Calculated properties

Task: estimate the DFT-HSE06 result for SrMg2InSn (space group I4mm).
Answer: formation energy per atom -0.4 eV atom⁻¹

Q: What does PET-OMAD-S (machine-learned potential) give for SrAg2Te2 (space group I4/mmm)?
A: The formation energy per atom is -0.7 eV atom⁻¹.

Q: What does DFT-HSE06 give for Ta2TiWC3 (space group R3m) (remark: doubtful: it includes the strain energy of another functional's geometry)?
A: The formation energy per atom is -0.6 eV atom⁻¹.

Task: estimate the PET-OMat-S (machine-learned potential) result for InSnSb2 (space group R-3m).
Answer: formation energy per atom 0.0 eV atom⁻¹

Task: estimate the DFT-r2SCAN result for MnSi2 (space group P4/mmm).
Answer: formation energy per atom -0.2 eV atom⁻¹

Q: What does DFT-PBEsol give for NbRuAl (space group P-6m2)?
A: The formation energy per atom is -0.3 eV atom⁻¹.

Task: estimate the DFT-r2SCAN result for Ti6Al2C (space group P-62m).
Answer: formation energy per atom -0.4 eV atom⁻¹

Q: What does r2SCAN+D3(BJ) give for In2Ga2As3P (space group C2)?
A: The formation energy per atom is -0.4 eV atom⁻¹.

Task: estimate the DFT (LDA) result for ZnGa2O4 spinel.
Answer: formation energy per atom -2.2 eV atom⁻¹

Q: What does RPA@r2SCAN give for Sb3Te2 (space group R-3m)?
A: The formation energy per atom is 0.0 eV atom⁻¹.

Task: estimate the TM result for CdZn2SeTe2 (space group P3m1).
Answer: formation energy per atom -0.4 eV atom⁻¹

Task: estimate the DFT-PBEsol result for MgSiO3 (space group C2/m).
Answer: formation energy per atom -2.9 eV atom⁻¹
In the lab, MgSiO3 (enstatite, Pbca) shows a formation enthalpy of -1550 kJ/mol (298 K).

Task: estimate the DFT (LDA) result for K4ZnBiSb (space group R3m).
Answer: formation energy per atom -0.4 eV atom⁻¹

Q: What does mBEEF give for BaCaLa2Cu (space group P4/mmm)?
A: The formation energy per atom is 0.1 eV atom⁻¹.

Q: What does DFT-HSE06 give for Ta4GaInC2 (space group P-6m2) (remark: doubtful: it includes the strain energy of another functional's geometry)?
A: The formation energy per atom is -0.6 eV atom⁻¹.

Task: estimate the optB86b-vdW result for V3MoS5Se3 (space group P3m1) (remark: doubtful: it includes the strain energy of another functional's geometry).
Answer: formation energy per atom -0.9 eV atom⁻¹

Q: What does r2SCAN+D3(BJ)-ATM give for Fr3OBr (space group P6_3/mmc) (remark: doubtful: it includes the strain energy of another functional's geometry)?
A: The formation energy per atom is -1.5 eV atom⁻¹.

Q: What does r2SCAN+D3(BJ)-ATM give for PoCl (space group C2/m)?
A: The formation energy per atom is -0.6 eV atom⁻¹.

Q: What does DFT (LDA) give for TiAuAl (space group P-6m2)?
A: The formation energy per atom is -0.5 eV atom⁻¹.

Q: What does DFT-PBEsol give for TaWCu2 (space group Pm)?
A: The formation energy per atom is 0.2 eV atom⁻¹.

Task: estimate the DFT (LDA) result for In2AlPSb2 (space group Cm).
Answer: formation energy per atom -0.2 eV atom⁻¹

Task: estimate the AM05 result for SrCaCd (space group P4/nmm).
Answer: formation energy per atom -0.2 eV atom⁻¹

Q: What does optB88-vdW give for CuIr3 (space group Cmmm) (remark: doubtful: it includes the strain energy of another functional's geometry)?
A: The formation energy per atom is 0.1 eV atom⁻¹.

Q: What does PET-OMAD-S+D3(BJ) (machine-learned potential) give for CuInSiS4 (space group I-4)?
A: The formation energy per atom is -0.7 eV atom⁻¹.